- trivalent germanium defect (bonded to two Ge and one O) capped with Cl near the (001) Ge/SiO2 interface, in the germanium, 0.6 Å away from interface 1: r2SCAN meta-GGA (remark: one site in one model; shallow levels aren't counted; a lower structure may be missing) single stable charge state over the full range of EF in the Ge gap 0.00 e